- ZnZrO3 (R3c, No. 161): PET-OMat-S (machine-learned potential) bulk elastic modulus 140 GPa
- MnAu9Ni2 (P4/mmm, No. 123): PET-OMat-S (machine-learned potential) bulk elastic modulus 137 GPa
- Pb2LaNbO6 (C2/m, No. 12): DFT (PBEsol) bulk elastic modulus 101 GPa
- ScTa2In3 (Cmmm, No. 65): PET-MAD-S 1.6 (machine-learned potential) bulk elastic modulus 96 GPa
- YFeGa5 (P4/mmm, No. 123): PET-OMat-S (machine-learned potential) bulk elastic modulus 84 GPa
- Y4Ru4Ga (C2/m, No. 12), in the Y4Co4Ga lattice: r2SCAN meta-GGA bulk elastic modulus 112 GPa
- TaZr4W5 (P4/mmm, No. 123), in the TaNb4W5 lattice: DFT (PBEsol) bulk elastic modulus 252 GPa
- BaCuGa2 (Cmcm, No. 63): PET-OMAD-S (machine-learned potential) bulk elastic modulus 49 GPa
- Co2PtCu4 (Imm2, No. 44): EAM (force field) bulk elastic modulus 143 GPa
- Hf5Ru3 (P4/mmm, No. 123): DFT (PBEsol) bulk elastic modulus 175 GPa
- KTaSe2 (P6_3/mmc, No. 194): DFT (PBEsol) bulk elastic modulus 66 GPa
- Ag2CdSnSTe3 (Cc, No. 9): PET-OMat-S (machine-learned potential) bulk elastic modulus 38 GPa
- HfSn2PtSe8 (P2/m, No. 10): vdW-DF2 bulk elastic modulus 26 GPa
- ZnAlPSe (R3m, No. 160): r2SCAN meta-GGA bulk elastic modulus 78 GPa
- CrPtF6 (P-1, No. 2), in the CuPtF6 lattice: r2SCAN meta-GGA bulk elastic modulus 52 GPa
- Mg3MnO4 (Cmmm, No. 65): r2SCAN meta-GGA bulk elastic modulus 166 GPa
- VRuCoAg (Pmmm, No. 47): DFT (PBEsol) (remark: doubtful) bulk elastic modulus 221 GPa
- TaPtGe (P2_1/m, No. 11): DFT (PBEsol) bulk elastic modulus 200 GPa
- Ti5W4Ir (P4/mmm, No. 123): HSE06 hybrid DFT bulk elastic modulus 217 GPa
- Mn2Fe2Pt3 (Imm2): MACE-MPA-0 (machine-learned potential) bulk elastic modulus 128 GPa
- K2HgSiSe4 (I-42m, No. 121): MACE-MPA-0+D3(BJ) (machine-learned potential) bulk elastic modulus 26 GPa
- PtPd2Cu9 (I4/mmm, No. 139), ordering with I4/mmm symmetry, 67% of pairs unlike: MACE-MPA-0 (machine-learned potential) bulk elastic modulus 147 GPa
- Ir4Pt6Ni2CuAu3 (P1, No. 1): MACE-MPA-0 (machine-learned potential) bulk elastic modulus 224 GPa
- FeAsP (P2/m, No. 10): DFT (PBEsol) bulk elastic modulus 178 GPa
- ordered Sn0.25Si0.75 (P-4m2, No. 115): MACE-MPA-0 (machine-learned potential) bulk elastic modulus 74 GPa
- Nb7Sn (I4/mmm, No. 139): MACE-MPA-0 (machine-learned potential) bulk elastic modulus 178 GPa
- Pb4STe3 (R3m): r2SCAN meta-GGA bulk elastic modulus 35 GPa
- Sc6AlN7 (I4/mmm, No. 139): PET-OMat-S (machine-learned potential) bulk elastic modulus 196 GPa
- SrNiPb3 (I4mm): PET-OMat-S (machine-learned potential) bulk elastic modulus 45 GPa
- ScPtCo2 (P4/mmm, No. 123): HSE06 hybrid DFT bulk elastic modulus 135 GPa
- LiVPtCd (F-43m, No. 216): HSE06 hybrid DFT bulk elastic modulus 138 GPa
- Mg2La2Sb2P (I4/mmm, No. 139): HSE06 hybrid DFT bulk elastic modulus 58 GPa